Compound & Symmetry & Case & Method & Remark & Result \\
\hline
monoclinic ordered Ba$_{0.5}$Sr$_{0.5}$O$_2$ & C2/m & - & PBEsol & - & isotropic shear modulus μ (Hill approximation) 29.24 GPa; Hill-averaged Young's modulus 75.23 GPa; median energy of optical transitions 9.319 eV; Poisson's ratio (Voigt–Reuss–Hill average) 0.286; v$_L$ (polycrystal) 4.340 km/s \\
fcc Ar & Fm-3m & at 6 GPa & HSE06+D3 & doubtful & directional harmonic mean hole mass ⟨1/m$_h$*⟩⁻¹ 1.448 mₑ \\